First-principles data

Q: What does RPBE give for grain boundary diffusion of Bi along the Σ5 (210)[001] symmetric tilt grain boundary in fcc Ir (remark: the same calculation in r2SCAN missed its lab check)?
A: The ΔE for moving the solute from its most stable bulk Ir site to the segregation site (negative = downhill) is -2.42 eV.